Simulation summary

With DFT (PBEsol), we obtain for a slab cut parallel to the (111) plane of PtFe3 (thickness ≈ 8 Å) a calculated electronic band gap of 0.00 eV.